DFT results

formula; symmetry; system; theory; remark; ⁷⁵As principal hyperfine coupling constant of smallest magnitude [MHz]; ⁷⁵As A-tensor principal value (second largest in magnitude) [MHz]; ⁷⁵As hyperfine principal component A_zz (largest in magnitude) [MHz]
zinc blende gallium monoarsenide; -; N in an interstitial position, charge 0, spin 1/2, about C2v symmetry, nucleus: As with 1 N at 1.78 Å and 2 Ga at 2.41 Å, with the most spin; hybrid DFT (HSE06); "the isotropic part lacks core polarization; in a test radical the isotropic part was over 25% off the all-electron value"; -119; -128; 561
2H-aluminium nitride; -; As-on-N substitution, charge +2, spin 1, about Cs symmetry, nucleus: As with 4 Al at 2.31 to 2.49 Å, part of the defect and with the most spin; hybrid DFT (HSE06); "the isotropic part lacks core polarization; in a test radical the isotropic part was over 25% off the all-electron value"; 117; 117; -199
beta-trisilicon tetranitride; P63/m; As-on-N substitution, charge -1, spin 1/2, on the N site with 3 Si at a mean 1.74 Å, about C1 symmetry, nucleus: As with 3 Si at 2.15 to 2.25 Å, part of the defect, 2.25 Å from the atom with the most spin; hybrid DFT (HSE06); "this charge is never the stable one; the isotropic part lacks core polarization; in a test radical the isotropic part was over 25% off the all-electron value"; 8.83; 9.18; 15.4
4H-carborundum; -; pair made of N in an interstitial position and an As-on-Si substitution, 4H polytype, charge +1, spin 1/2, on the quasi-cubic site of Si, about C1 symmetry, nucleus: As with 4 C at 1.84 to 1.92 Å, part of the defect, 1.84 Å from the atom with the most spin; hybrid DFT (HSE06); "the isotropic part lacks core polarization; in a test radical the isotropic part was over 25% off the all-electron value"; -71.6; -74.4; -90.3